Computed values

NaInThCl6 in P-31c by r2SCAN+rVV10 → electrons per atom (filled shells, Cl 3p) 5.4, band centre from the valence band top (filled shells, Cl 3p) -2.73 eV
silver beryllium fluoride Ag4BeF6 in Cc, No. 9 by DFT (r2SCAN) → electrons per atom (filled shells, Ag 4d) 9.9, band centre from the valence band top (filled shells, Ag 4d) -1.45 eV, electrons per atom (filled shells, F 2p) 5.7, band centre from the valence band top (filled shells, F 2p) -4.12 eV
Ba-Mg-Ag-Sn compound BaMgAgSn2 in I-4m2, No. 119 by DFT (r2SCAN) → electrons per atom (filled shells, Sn 5p) 3.7, band centre from the Fermi level (filled shells, Sn 5p) -2.12 eV
C11H13NO in P21, No. 4 by r2SCAN+rVV10 → electrons per atom (filled shells, N 2p) 4.2, band centre from the valence band top (filled shells, N 2p) -5.38 eV
manganese chromium oxide MnCrO4 in C2/m, No. 12 by r2SCAN+U → electrons per atom (filled shells, Mn 3d) 5.1, band centre from the valence band top (filled shells, Mn 3d) -2.56 eV, electrons per atom (filled shells, Cr 3d) 3.9, band centre from the valence band top (filled shells, Cr 3d) -4.99 eV, electrons per atom (filled shells, O 2p) 4.8, band centre from the valence band top (filled shells, O 2p) -3.73 eV
DyVO4 in I41/amd by DFT (r2SCAN) → electrons per atom (filled shells, Dy 5d) 1.1, band centre from the valence band top (filled shells, Dy 5d) -2.60 eV, electrons per atom (filled shells, V 3d) 2.9, band centre from the valence band top (filled shells, V 3d) -3.01 eV, electrons per atom (filled shells, O 2p) 4.8, band centre from the valence band top (filled shells, O 2p) -1.93 eV
CsPbBrCl2 in P4/mbm, No. 127 by r2SCAN+rVV10 → electrons per atom (filled shells, Cs 5p) 6.0, band centre from the valence band top (filled shells, Cs 5p) -7.74 eV, electrons per atom (filled shells, Pb 6s) 2.0, band centre from the valence band top (filled shells, Pb 6s) -6.83 eV, electrons per atom (filled shells, Pb 6p) 1.3, electrons per atom (filled shells, Br 4p) 5.5
magnesium zinc silicide Mg14ZnSi in P-6m2, No. 187 by DFT (r2SCAN) → electrons per atom (filled shells, Zn 3d) 10, band centre from the Fermi level (filled shells, Zn 3d) -7.40 eV, electrons per atom (filled shells, Si 3p) 4.0, band centre from the Fermi level (filled shells, Si 3p) -2.78 eV
Sc-Ni-Zn-Al compound ScNiZnAl in F-43m, No. 216 by DFT (r2SCAN) → electrons per atom (filled shells, Sc 3d) 2.2, band centre from the Fermi level (filled shells, Sc 3d) -2.11 eV, electrons per atom (filled shells, Ni 3d) 8.9, band centre from the Fermi level (filled shells, Ni 3d) -1.79 eV, electrons per atom (filled shells, Zn 3d) 9.9, band centre from the Fermi level (filled shells, Zn 3d) -7.80 eV
molybdenum manganese gallium carbide Mo2Mn4Ga3C3 in C2/c, No. 15 by DFT (r2SCAN) → electrons per atom (filled shells, Mo 4d) 5.2, band centre from the Fermi level (filled shells, Mo 4d) -3.58 eV, electrons per atom (filled shells, Mn 3d) 5.5, band centre from the Fermi level (filled shells, Mn 3d) -3.02 eV, electrons per atom (filled shells, Ga 4s) 1.2, band centre from the Fermi level (filled shells, Ga 4s) -6.82 eV
strontium manganese copper arsenide Sr3Mn2Cu2As4 in P-3m1, No. 164 by DFT (r2SCAN) → electrons per atom (filled shells, As 4p) 4.7, band centre from the valence band top (filled shells, As 4p) -3.16 eV
rubidium zinc sulfide Rb2Zn3S4 in Ibam, No. 72 by DFT (r2SCAN) → electrons per atom (filled shells, Rb 4p) 6.0, band centre from the valence band top (filled shells, Rb 4p) -10.41 eV, electrons per atom (filled shells, Zn 3d) 10, band centre from the valence band top (filled shells, Zn 3d) -5.85 eV, electrons per atom (filled shells, S 3p) 5.3, band centre from the valence band top (filled shells, S 3p) -1.78 eV
Hf-Nb-Rh compound Hf2NbRh in P4/mmm, No. 123 by DFT (r2SCAN) → electrons per atom (filled shells, Hf 5d) 2.9, band centre from the Fermi level (filled shells, Hf 5d) -2.04 eV, electrons per atom (filled shells, Nb 4d) 4.5, band centre from the Fermi level (filled shells, Nb 4d) -1.50 eV, electrons per atom (filled shells, Rh 4d) 8.2, band centre from the Fermi level (filled shells, Rh 4d) -2.97 eV
Co(H2PO2)Cl·H2O in Pbca by r2SCAN+U+rVV10 → electrons per atom (filled shells, Co 3d) 7.2, band centre from the valence band top (filled shells, Co 3d) -2.28 eV, electrons per atom (filled shells, H 1s) 0.7, band centre from the valence band top (filled shells, H 1s) -5.53 eV, electrons per atom (filled shells, P 3p) 1.9, band centre from the valence band top (filled shells, P 3p) -5.65 eV
Pt-In-Bi compound Pt8In2Bi in P4/mmm, No. 123 by DFT (r2SCAN) → electrons per atom (filled shells, Bi 6s) 1.7, band centre from the Fermi level (filled shells, Bi 6s) -11.72 eV, electrons per atom (filled shells, Bi 6p) 3.2, band centre from the Fermi level (filled shells, Bi 6p) -4.11 eV
Ag-Au-In compound Ag6Au5In in Immm, No. 71 by DFT (r2SCAN) → electrons per atom (filled shells, In 5p) 2.5, band centre from the Fermi level (filled shells, In 5p) -3.73 eV
K2AuSbCl6 in P1, No. 1 by r2SCAN+rVV10 → electrons per atom (filled shells, Sb 5p) 2.0, electrons per atom (filled shells, Cl 3p) 5.5, band centre from the valence band top (filled shells, Cl 3p) -2.66 eV
C18H10F2N2O4 in P21/c, No. 14 by r2SCAN+rVV10 → electrons per atom (filled shells, C 2p) 2.5, band centre from the valence band top (filled shells, C 2p) -5.30 eV, electrons per atom (filled shells, H 1s) 0.6, band centre from the valence band top (filled shells, H 1s) -6.01 eV, electrons per atom (filled shells, O 2p) 4.6, band centre from the valence band top (filled shells, O 2p) -4.48 eV
ordered Zr1.5Ti0.5Rh in P4mm, No. 99 by DFT (r2SCAN) → electrons per atom (filled shells, Zr 4d) 3.1, band centre from the Fermi level (filled shells, Zr 4d) -1.90 eV, electrons per atom (filled shells, Ti 3d) 2.8, band centre from the Fermi level (filled shells, Ti 3d) -1.59 eV, electrons per atom (filled shells, Rh 4d) 8.3, band centre from the Fermi level (filled shells, Rh 4d) -3.13 eV
strontium calcium lanthanum selenide SrCaLa2Se4 in P2/m, No. 10 by r2SCAN+rVV10 → electrons per atom (filled shells, La 5d) 2.1, electrons per atom (filled shells, La 4f) 0.2, band centre from the Fermi level (filled shells, La 4f) -2.84 eV, electrons per atom (filled shells, Se 4p) 4.9, band centre from the Fermi level (filled shells, Se 4p) -4.26 eV
ordered Mg1.5Zn0.5Ga in Ibam, No. 72 by DFT (r2SCAN) → electrons per atom (filled shells, Zn 3d) 10, band centre from the Fermi level (filled shells, Zn 3d) -7.64 eV, electrons per atom (filled shells, Ga 4s) 1.7, band centre from the Fermi level (filled shells, Ga 4s) -6.33 eV, electrons per atom (filled shells, Ga 4p) 3.5, band centre from the Fermi level (filled shells, Ga 4p) -2.40 eV
scandium nickel boride Sc2Ni6B in R-3m, No. 166 by DFT (r2SCAN) → electrons per atom (filled shells, Sc 3d) 1.9, band centre from the Fermi level (filled shells, Sc 3d) -3.08 eV, electrons per atom (filled shells, Ni 3d) 8.9, band centre from the Fermi level (filled shells, Ni 3d) -2.48 eV, electrons per atom (filled shells, B 2p) 2.9, band centre from the Fermi level (filled shells, B 2p) -4.83 eV
strontium ruthenium zinc nitride Sr2RuZnN in P4/mmm, No. 123 by DFT (r2SCAN) → electrons per atom (filled shells, Ru 4d) 7.3, band centre from the Fermi level (filled shells, Ru 4d) -1.92 eV, electrons per atom (filled shells, Zn 3d) 10, band centre from the Fermi level (filled shells, Zn 3d) -7.41 eV, electrons per atom (filled shells, N 2p) 4.2, band centre from the Fermi level (filled shells, N 2p) -4.25 eV
calcium holmium sulfide CaHo2S4 in Pnma, No. 62 by DFT (r2SCAN) → electrons per atom (filled shells, Ho 5d) 1.8, electrons per atom (filled shells, S 3p) 4.9, band centre from the valence band top (filled shells, S 3p) -1.93 eV
Sc6PtZn3 in P21/m by DFT (r2SCAN) → electrons per atom (filled shells, Sc 3d) 2.0, band centre from the Fermi level (filled shells, Sc 3d) -1.59 eV, electrons per atom (filled shells, Pt 5d) 9.0, band centre from the Fermi level (filled shells, Pt 5d) -4.02 eV, electrons per atom (filled shells, Zn 3d) 9.9, band centre from the Fermi level (filled shells, Zn 3d) -7.19 eV
Ca-Au-Zn-Sn compound Ca2Au3ZnSn4 in P-4m2, No. 115 by DFT (r2SCAN) → electrons per atom (filled shells, Sn 5p) 3.3, band centre from the Fermi level (filled shells, Sn 5p) -3.08 eV
Cs2(OH)Br in P21/m, No. 11 by r2SCAN+rVV10 → electrons per atom (filled shells, Br 4p) 5.8, band centre from the valence band top (filled shells, Br 4p) -1.26 eV
Y-Co-Zn compound Y3Co2Zn9 in Immm, No. 71 by DFT (r2SCAN) → electrons per atom (filled shells, Y 4d) 2.7, band centre from the Fermi level (filled shells, Y 4d) -2.14 eV, electrons per atom (filled shells, Co 3d) 7.9, band centre from the Fermi level (filled shells, Co 3d) -2.09 eV, electrons per atom (filled shells, Zn 3d) 9.9, band centre from the Fermi level (filled shells, Zn 3d) -7.40 eV
sodium magnesium nickel oxide Na4MgNi4O10 in P1, No. 1 by r2SCAN+U → electrons per atom (filled shells, Ni 3d) 8.0, band centre from the valence band top (filled shells, Ni 3d) -3.91 eV, electrons per atom (filled shells, O 2p) 5.1, band centre from the valence band top (filled shells, O 2p) -3.21 eV
Ba-Mg-Rh compound Ba2MgRh2 in Immm, No. 71 by DFT (r2SCAN) → electrons per atom (filled shells, Ba 5p) 6.0, band centre from the Fermi level (filled shells, Ba 5p) -13.59 eV, electrons per atom (filled shells, Rh 4d) 9.0, band centre from the Fermi level (filled shells, Rh 4d) -1.62 eV
lanthanum palladium fluoride LaPd2F8 in C2/m, No. 12 by DFT (r2SCAN) → electrons per atom (filled shells, La 5d) 0.8, band centre from the valence band top (filled shells, La 5d) -4.47 eV, electrons per atom (filled shells, La 4f) 0.2, band centre from the valence band top (filled shells, La 4f) -3.51 eV, electrons per atom (filled shells, Pd 4d) 8.1, band centre from the valence band top (filled shells, Pd 4d) -2.52 eV
tetragonal MnFeAs by DFT (r2SCAN) → electrons per atom (filled shells, Mn 3d) 5.6, band centre from the Fermi level (filled shells, Mn 3d) -3.52 eV, electrons per atom (filled shells, Fe 3d) 6.8, band centre from the Fermi level (filled shells, Fe 3d) -3.07 eV, electrons per atom (filled shells, As 4s) 1.7, band centre from the Fermi level (filled shells, As 4s) -12.55 eV